formula, space group, functional, K0 [GPa]
PaNiRhGa2, P4/nmm, r²SCAN, 155
Zn3TaN4, Pmn21, r²SCAN, 153